AgNiCu2Al4 (Pmmm) (+4.5% biaxial strain in the (001) plane) was studied in DFT-PBE, where its longest distance from Ag to its first shell of neighbours equals 3.133 Å and its strain normal to the (001) plane equals -7.562 %.
Ag2ClH2P (#38) (under an applied pressure of 3 GPa) was studied in PBE+D3(BJ), where its longest distance from Ag to its first shell of neighbours equals 2.961 Å and its change in volume equals -10.45 %.